DFT results

crystal; symmetry; case; functional; result
HfTa2N; P4/nmm; -; DFT (r2SCAN); "lattice constant a 3.291 Å; lattice constant c 11.16 Å; density 15.24 g/cm³; mean distance to the nearest neighbour 2.310 Å; shortest distance between two atoms 2.130 Å"
V5Mo3; P4/mmm, No. 123; -; DFT (r2SCAN); "lattice constant a 3.045 Å; lattice constant c 12.10 Å; density 8.028 g/cm³; mean distance to the nearest neighbour 2.624 Å; shortest distance between two atoms 2.617 Å"
Ta5VC3; P3m1, No. 156; -; DFT (r2SCAN); "lattice constant a 3.082 Å; lattice constant c 14.60 Å"
ZrSeTe; Cm; As substituting for Te (site 1 of 4), 1 in 12; r2SCAN+D3(BJ); "lattice constant a 14.65 Å; lattice constant b 3.860 Å; lattice constant c 13.48 Å; mean distance from the doped site to its 3 nearest neighbours 2.639 Å; change in volume per atom -1.619 %"
NbCo2Cu; Fm-3m; Ag substituting for Cu, 1 in 8; DFT (r2SCAN); "lattice constant a 5.824 Å; mean distance from the doped site to its 8 nearest neighbours 2.583 Å; change in volume per atom 1.341 %"
SrYGa4; I-4m2, No. 119; lanthanum incorporated on the strontium sublattice (La_Sr), sublattice concentration 1/5; DFT (r2SCAN); "lattice constant a 4.265 Å; lattice constant c 14.96 Å; mean distance from the doped site to its 12 nearest neighbours 3.262 Å; change in volume per atom -0.390 %"
Y3Pd12In; P4/mmm; Hf substituting for Y (site 2 of 2), 1 in 6; DFT (r2SCAN); "lattice constant a 4.066 Å; lattice constant c 16.16 Å; mean distance from the doped site to its 12 nearest neighbours 2.830 Å; change in volume per atom -1.103 %"
MgLaZnIn; F-43m, No. 216; -; DFT (r2SCAN); "lattice constant a 7.319 Å; density 5.817 g/cm³; mean distance to the nearest neighbour 3.169 Å; mean distance from Zn to its 8 nearest neighbours 3.169 Å"
La2PdGe2; C2/m, No. 12; nickel incorporated on the palladium sublattice (Ni_Pd), sublattice concentration 1/6; DFT (r2SCAN); "lattice constant a 11.14 Å; lattice constant b 4.403 Å; lattice constant c 11.31 Å; mean distance from the doped site to its 3 nearest neighbours 2.463 Å; change in volume per atom -0.824 %"
Ti5Al2C3; R-3m; Ru substituting for Al, 1 in 8; DFT (r2SCAN); "lattice constant a 3.052 Å; lattice constant c 48.39 Å; mean distance from the doped site to its 12 nearest neighbours 2.941 Å; change in volume per atom -1.049 %"
TiPd2Zn; I4/mmm, No. 139; niobium incorporated on the titanium sublattice (Nb_Ti), sublattice concentration 1/8; DFT (r2SCAN); "lattice constant a 3.954 Å; lattice constant c 7.479 Å; mean distance from the doped site to its 12 nearest neighbours 2.761 Å; change in volume per atom 0.570 %"
corundum divanadium trioxide; -; cobalt incorporated on the vanadium sublattice (Co_V), sublattice concentration 1/16; DFT-PBEsol; "lattice constant a 4.782 Å; lattice constant c 14.15 Å; mean distance from the doped site to its 6 nearest neighbours 2.022 Å; change in volume per atom -0.283 %"